Simulation summary

Ba₃SeO₆ (R3̄, #148), gap: HSE06 / r²SCAN with the gap of HSE06, with independent particles / film n at 193 nm 2.30 / k (film, λ = 193 nm) 0.33